Task: estimate the r²SCAN result for LiTi3N4 (Cmmm).
Answer: mean net atomic charge of Li from Bader analysis 0.88 e, mean net atomic charge of Ti from Bader analysis 1.99 e and mean net atomic charge of N from Bader analysis -1.71 e